{"compound": "ordered CoGe0.4Si0.6", "space_group": "P4/mmm, No. 123", "system": "(101) surface plane, 10.8 Å film", "method": "DFT-PBEsol", "net magnetization [μB per atom]": 0.09}
{"compound": "rock-salt niobium monocarbide", "system": "neutral Nb-site vacancy (VNb), 32-atom cell, Nb-rich", "method": "PET-MAD-S 1.6 (machine-learned potential)", "formation energy [eV]": 4.10}
{"compound": "ordered Ge0.5Si0.5O2", "space_group": "C2221, No. 20", "system": "(110) surface plane, 10.2 Å film", "method": "PW91", "electron affinity (EA) [eV]": 4.44}
{"compound": "Pt3ZnS5O", "space_group": "Amm2, No. 38", "method": "SevenNet-0 (machine-learned potential)", "largest normal-mode wavenumber at the simulation cell's Brillouin-zone center [cm⁻¹]": 463.5}
{"compound": "GeSb2Te4", "space_group": "R3m", "system": "sheet, 2 layers", "method": "r²SCAN+rVV10", "energy of cleavage [J/m2]": 0.35}
{"compound": "TiNbGe2", "space_group": "Cmmm, No. 65", "method": "DFT-r2SCAN", "electronic DOS in a window of about ±0.4 eV centered on the Fermi energy [states/eV per atom]": 0.516}
{"compound": "SnGeSi2O8", "space_group": "Pm, No. 6", "method": "PBEsol+D3(BJ)", "calculated bandgap energy [eV]": 2.01}
{"compound": "thortveitite-type cadmium pyrovanadate", "system": "(110) surface plane, 5.5 Å film", "method": "DFT-r2SCAN", "calculated minimum direct band gap [eV]": 3.107}
{"compound": "Mg2Zn2Cd2SSe5", "space_group": "P3m1", "method": "DFT-PBE", "cell volume per atom [Å^3/atom]": 26.1}
{"compound": "bcc iron", "system": "(001) surface plane, 4.3 Å film", "method": "PBE+rVV10L", "net magnetization [μB per atom]": 2.79}
{"compound": "Cs2SnBrCl5", "space_group": "I4mm, No. 107", "system": "(100) surface plane, 11.1 Å film", "method": "DFT-r2SCAN", "IP [eV]": 7.33}
{"compound": "GeBi4Te7", "space_group": "P-3m1", "system": "Sb substituting for Te (site 2 of 4), 1 in 21", "method": "optB88-vdW", "remark": "doubtful: it includes the strain energy of another functional's geometry", "substitution energy E_sub [eV]": 1.20}
{"compound": "copper(II) oxide", "space_group": "P42/mmc, No. 131", "method": "DFT (LDA)", "lattice constant a [Å]": 2.860, "unit-cell edge length c [Å]": 5.057}
{"compound": "scandia", "space_group": "R3m, No. 160", "system": "(11-20) surface plane, 5.1 Å film", "method": "PW91", "electron affinity (EA) [eV]": 1.91}
{"compound": "Sn3Ge2SiN8", "space_group": "Imm2, No. 44", "system": "substitutional Bi impurity at the Ge site (BiGe), 1 in 4", "method": "DFT-HSE06", "calculated gap between the highest occupied and lowest unoccupied levels [eV]": 0.000}
{"compound": "strontium hafnate", "space_group": "Pnma, No. 62", "system": "substitutional Ta impurity at the Hf site (TaHf), 1 in 8", "method": "DFT-PBEsol", "substitution energy E_sub [eV]": 2.79}
{"compound": "Si2Ge2H", "system": "sheet, with F for the outermost H", "method": "HSE06@PBE", "electron affinity (EA) [eV]": 6.35}
{"compound": "Pt2S2SeTe", "space_group": "Cm", "system": "(010) surface, 7.5 Å film", "method": "DFT-PBEsol", "E_vac − E_F [eV]": 5.14}
{"compound": "HfLiGa", "space_group": "P-6m2", "system": "(11-20) surface, 11.0 Å film", "method": "DFT-PBE", "electronic DOS in a window of about ±0.2 eV centered on the Fermi energy [states/eV per atom]": 1.006}
{"compound": "CdHgZnTe3", "space_group": "P3m1, No. 156", "system": "substitutional Ga impurity at the Hg site (GaHg), under -2.4% of biaxial strain in the (0001) plane (on the ordered crystal's own axes), 1 in 4", "method": "PET-MAD-S 1.6 (machine-learned potential)", "substitution energy E_sub [eV]": -0.48}
{"compound": "ordered Na0.75Li0.25S", "space_group": "P-6m2, No. 187", "system": "(11-20) surface plane, 6.5 Å film", "method": "DFT (LDA)", "calculated minimum direct band gap [eV]": 1.133}
{"compound": "Mn2GaSi", "space_group": "Pmn21, No. 31", "system": "(100) surface plane, 5.8 Å film", "method": "DFT-PBE", "remark": "doubtful", "net magnetization [μB per atom]": 1.42}
{"compound": "LiMg2", "space_group": "P63/mmc", "system": "(0001) surface, 22.7 Å film", "method": "PET-OMat-S (machine-learned potential)", "surface energy σ [J/m2]": 0.64}
{"compound": "Ag3In2BiO6", "space_group": "C2/m", "method": "DFT-PBEsol", "lattice constant a [Å]": 5.876, "b-axis lattice constant [Å]": 10.18, "unit-cell edge length c [Å]": 6.594, "theoretical density [g/cc]": 7.568, "mean nearest-neighbour distance [Å]": 2.104, "interaxial angle β in the conventional cell [deg]": 107.4}
{"compound": "Lu2Fe3NiB4C2", "space_group": "C222, No. 21", "method": "PET-OMat-S (machine-learned potential)", "Hill-averaged shear modulus G_H [GPa]": 72.82, "Young's modulus (Voigt–Reuss–Hill average) [GPa]": 192.5, "largest normal-mode wavenumber at the simulation cell's Brillouin-zone center [cm⁻¹]": 1279, "mixing energy relative to LuNi2B2C and LuFe2B2C in the I4/mmm structure [meV/atom]": 13.49, "ν (Hill average)": 0.322, "polycrystalline longitudinal elastic wave velocity v_l [km s⁻¹]": 5.768}
{"compound": "Zr2Sn2S4Te3Se", "system": "2D form", "method": "revPBE", "enthalpy of formation [eV/atom]": -0.77}
{"compound": "rh-indium(III) oxide", "system": "(0001) surface plane, 9.7 Å film", "method": "PBEsol+D3(BJ)", "IP [eV]": 6.55, "expt.": "In2O3 (Ia-3): ionisation energy 8.15 eV"}
{"compound": "AlB2-type CaGa2", "system": "(11-20) surface plane, 4.3 Å film", "method": "DFT-PBE", "surface energy σ [J/m2]": 0.86}
{"compound": "aluminum nitride", "system": "(10-10) surface plane, 10.8 Å film", "method": "HSE06@PBE", "IP [eV]": 6.58, "expt.": "AlN (P63mc): ionisation energy 9.5 eV (air-exposed epitaxial film, unchanged after sputter and anneal, synchrotron ARUPS)"}
{"compound": "ordered W0.5Mo0.5O3", "space_group": "Pm, No. 6", "method": "vdW-DF", "cell volume per atom [Å^3/atom]": 14.0}
{"compound": "AlBNAs", "space_group": "Cm, No. 8", "method": "PET-MAD-S 1.6 (machine-learned potential)", "Hill-averaged shear modulus G_H [GPa]": 33.69, "Young's modulus (Voigt–Reuss–Hill average) [GPa]": 89.59, "ν (Hill average)": 0.330, "polycrystalline longitudinal elastic wave velocity v_l [km s⁻¹]": 6.391, "v_t (polycrystal) [km s⁻¹]": 3.222, "θ_D^el [K]": 425.0}
{"compound": "TiSTe", "space_group": "P3m1, No. 156", "system": "2D form, 1 layer", "method": "PBE+D3(BJ)", "energy of cleavage [J/m2]": 0.55}